Simulation summary

MgZnHg4Se4Te2 (space group Cm) / hybrid DFT (HSE06) (remark: doubtful: it includes the strain energy of another functional's geometry) / E_mix (ref. MgZn5Se4Te2 and MgHg5Se4Te2, both P31m): -0.930 meV/atom